crystal & case & method & remark & net GPC (Rh, 200 °C) [atoms/nm²] \\
\hline
thermal ALD of Rh on Rh(100) using CpRh(butadiene) followed by H2O & doses: 10 Pa for 2 s then 100 Pa for 10 s, with 5 s purges & a mean-field microkinetic model on r²SCAN+rVV10//rev-vdW-DF2 (worse than guessing on published processes) & this model missed its lab check; the precursor already loosens a ligand as it lands; the model has no sink for the precursor's carbon, so any that stays limits growth; saturation is unsure, as dense layers rebuild the surface; no growth of Rh, with solid C favoured; that may be false, as this functional puts deposition too far uphill; not yet steady & 0.027 \\